DFT results

formula & symmetry & case & method & result \\
\hline
(01-15) Ge2Te3 surface & R-3m & - & r²SCAN+rVV10 & work function 5.2 eV \\
Ni2TiSi & P63/mmc & (10-13) surface, no spin & r²SCAN & surface energy 2.4 J/m2 \\
LaMnGe2 & Cmcm & - & r²SCAN & volume 21 Å³/atom \\
ScHf4NbSi4 & Pm & - & r²SCAN & shear modulus 102 GPa; Young's modulus 249 GPa \\
TiSi2O6 & C2/c & boron incorporated on the silicon sublattice (BSi) & r²SCAN, against HSE06's band edges & defect's donor level, below the conduction-band bottom 4.24 eV \\
La3GaO6 & Cmc21 & (110) surface & r²SCAN & semilocal electron affinity 0.65 eV; semilocal ionisation energy 5.12 eV \\
UPt8 & I4/mmm & - & r²SCAN+rVV10 & volume 16 Å³/atom \\
Mn2FeCr3O8 & R-3m & - & r²SCAN+U & bulk modulus 184 GPa \\
BiIn15Te8Se16 & Cm & - & HSEsol & energy of formation -0.5 eV/atom \\
Ba2Cu2Cd2S5 & C2/m & neutral sulfur vacancy (VS), S-rich & r²SCAN & defect formation energy 2.5 eV \\
(100) ScMgAl2 surface & P4/mmm & - & r²SCAN+rVV10 & surface energy 1.4 J/m2 \\
(10-1) Ba8Sr7Bi8MgIn8O48 surface & P1 & - & r²SCAN & surface energy 1.1 J/m2 \\
CaTh3As4 & Pm-3m & - & r²SCAN & net moment 0.0 μB/atom \\
Ruddlesden-Popper La2CoO4 & I4/mmm & - & r²SCAN & net moment 0.0 μB/atom \\
Er2Mn2O7 & Fd-3m & - & r²SCAN & density 7.78 g/cm³; energy above competing phases -86 meV/atom \\
La2YO3 & P-3m1 & - & r²SCAN+rVV10 & density 7.27 g/cm³; energy above competing phases 41 meV/atom; cohesive energy 6.72 eV/atom; states at Fermi level 0.47 per eV per atom \\